At the r²SCAN level, the (212) twin boundary in MnP-type NiSi (remark: not checked against measurements) shows a work of separation of the interface of 2.84 J/m².
According to r2SCAN+rVV10, a single Mo adatom on W(110) with Au in a quarter of its top layer (remark: the added element's arrangement is assumed) has an energy change on exchange with a top-layer atom of -1.635 eV.
At the r2SCAN + spin-orbit coupling + Boltzmann transport with a constant mean free path level, tetragonal Ca5Au3 [I4/mcm] (relaxed using the r2SCAN functional) (remark: not checked against measurements) shows a [ρ(B) − ρ(0)]/ρ(0) (orbital, B ⊥ J, mean of three axes, Bλ = 100 T nm) of 4.3 %, a [ρ(B) − ρ(0)]/ρ(0) (orbital, B ⊥ J, mean of three axes, Bλ = 1000 T nm) of 94 %, an orbital Δρ∥/ρ0 averaged over three axes at Bℓ = 100 T·nm of 2.0 % and an orbital Δρ∥/ρ0 averaged over three axes at Bℓ = 1000 T·nm of 30 %.
According to LAK on r2SCAN geometries, an O atom (bonded to 3 In and 1 Zn; 3.79 Å from the defect) at interstitial H (charge +1; as a hydroxyl; nearest metals Zn at 2.3 Å, Zn at 2.5 Å, Zn at 2.5 Å, In at 2.6 Å and Ga at 2.7 Å) in amorphous In-Ga-Zn-O (In:Ga:Zn = 1:1:4) (remark: such values missed their lab check; a learned potential made the glass) has a ¹⁷O QCC (C_Q) of -2.34 MHz.